Ba3B19O7 [Pmn2_1, No. 31]
functional: r2SCAN
formation energy: -1.38 eV per atom

TiTaCr [Cmcm, No. 63]
functional: r2SCAN
volume: 15.7 Å³ per atom